Computed values

wurtzite CdSe (space group P6₃mc, hexagonal), Mo substitutional on Cd (Mo_{Cd})
functional: HSE06
remark: spin-orbit coupling matters here, and is left out; less sure for a partly filled d or f shell
(2+/1+) defect level above the top of the valence band: 0.86 eV
(2+/1+) defect level below the bottom of the conduction band: 0.72 eV
(1+/0) defect level above the top of the valence band: 1.45 eV
(1+/0) defect level below the bottom of the conduction band: 0.14 eV

rutile SnO2 (space group P42/mnm), Ta on Sn's site
functional: DD-RSH-CAM + a hydrogenic model with r2SCAN's band mass
remark: spin-orbit coupling matters here, and is left out; less sure for a partly filled d or f shell; the host's gap may be too wide; this method missed its lab check
(1+/0) defect level above the top of the valence band: 4.12 eV
(1+/0) defect level below the bottom of the conduction band: 0.03 eV

trigonal Te, substitutional As atom (As_{Te})
functional: r2SCAN+rVV10 with HSE06 band edges + a hydrogenic model with r2SCAN's band mass
remark: an unsure finite-size correction; spin-orbit coupling matters here, and is left out; this method missed its lab check
(0/1-) defect level above the top of the valence band: 0.00 eV
(0/1-) defect level below the bottom of the conduction band: 0.61 eV

zinc-blende GaAs (space group F-43m), Pt on Ga's site
functional: r2SCAN with HSE06 band edges
remark: spin-orbit coupling matters here, and is left out; less sure for a partly filled d or f shell; a charge may not be stable
(1-/2-) defect level above the top of the valence band: 1.18 eV
(1-/2-) defect level below the bottom of the conduction band: 0.18 eV

beta-Ga2O3 (space group C2/m), Fe on Ga's site, on the Ga site with 6 O neighbours at a mean 2.00 Å, net spin 4 μB at charge +1 and 5 μB at charge 0
functional: DD-r2SCAN
remark: the spin is unsure
(1+/0) defect level above the top of the valence band: 0.89 eV
(1+/0) defect level below the bottom of the conduction band: 4.65 eV

α-Si3N4 (space group P31c), interstitial B
functional: G0W0@r2SCAN + r2SCAN relaxation energies
remark: a lower state may be missing; the guest may have taken a host atom's site; the host's gap may be too narrow; not converged with the cell's size; not checked against measurements
(2+/1+) defect level above the top of the valence band: 2.23 eV
(1+/1-) defect level above the top of the valence band: 4.01 eV

Ge substituting for S in free-standing monolayer 1T-HfS₂
functional: dielectric-dependent range-separated hybrid r2SCAN
remark: depends on the cell's size; such values missed their lab check
(1+/0) defect level above the top of the valence band: 1.75 eV
(1+/0) defect level below the bottom of the conduction band: 1.31 eV
ε(+1/0) vs. vacuum: -5.75 eV

monoclinic HfO₂, Mg–Cu defect pair (Mg_{Hf}–Cuᵢ), charge-state-specific ground-state geometry
functional: DD-r2SCAN
remark: not checked against measurements
(0/1-) defect level above the top of the valence band: 3.81 eV
pressure dependence of the (0/-1) level above E_V, d(E_T − E_V)/dP: 8 meV/GPa
d[E_C − ε(0/-1)]/dP: 0 meV/GPa

N on Se's site beside N on Se's site in the same plane in free-standing monolayer 2H-WSe2
functional: rev-vdW-DF2
remark: such values missed their lab check
(0/1-) defect level above the top of the valence band: 0.83 eV
(0/1-) defect level below the bottom of the conduction band: 0.77 eV
ε(0/-1) vs. vacuum: -4.48 eV
(1-/2-) defect level above the top of the valence band: 1.71 eV
(1-/2-) defect level below the bottom of the conduction band: -0.11 eV
ε(-1/-2) vs. vacuum: -3.60 eV

wurtzite ZnO (space group P63mc), As on O's site, in its lowest form at each charge
functional: DD-r2SCAN
remark: not checked against measurements
(1+/0) defect level above the top of the valence band: 1.77 eV
pressure dependence of the (+1/0) level above E_V, d(E_T − E_V)/dP: -8 meV/GPa
d[E_C − ε(+1/0)]/dP: 24 meV/GPa

4H-SiC (space group P63mc), C on Si's site next to interstitial H, in its lowest form at each charge
functional: HSE06
remark: its two charges lie on unlike sites or axes; not checked against measurements
(0/1-) defect level above the top of the valence band: 2.58 eV
pressure dependence of the (0/-1) level above E_V, d(E_T − E_V)/dP: 11 meV/GPa
d[E_C − ε(0/-1)]/dP: -8 meV/GPa

ZrO2 (space group Pca21), interstitial C
functional: HSE06
remark: a lower state may be missing; the host's gap may be too narrow; this method missed its lab check
(4+/2+) defect level above the top of the valence band: 2.87 eV
(4+/2+) defect level below the bottom of the conduction band: 2.66 eV
(2+/0) defect level above the top of the valence band: 3.41 eV
(2+/0) defect level below the bottom of the conduction band: 2.12 eV